{"formula": "monoclinic hafnium(IV) oxide", "sg": "P2_1/c", "case": "Ni in an interstitial position (Ni_i), charge -1, spin 1/2, about C1 symmetry, nucleus: Ni with 3 O at 1.94 to 2.14 Å and 5 Hf at 2.56 to 2.71 Å, part of the defect and with the most spin", "xc": "PBEsol on HSE06 geometries", "remark": "transition-metal guests' couplings missed their lab check; this charge is never the stable one; the orbital term is left out, and may be large", "⁶¹Ni anisotropic hyperfine coupling (A∥ − A_iso)/2 [MHz]": 30.1}
{"formula": "4H-carborundum", "case": "Ni-on-Si substitution (Ni_Si), 4H polytype, charge +1, spin 1/2, on the hexagonal site of Si, about Cs symmetry, nucleus: Ni with 4 C at 1.92 to 1.94 Å, part of the defect and with the most spin", "xc": "DD-PBE0 on HSE06 geometries", "remark": "transition-metal guests' couplings missed their lab check; the orbital term is left out, and may be large", "⁶¹Ni anisotropic hyperfine coupling (A∥ − A_iso)/2 [MHz]": -44.3}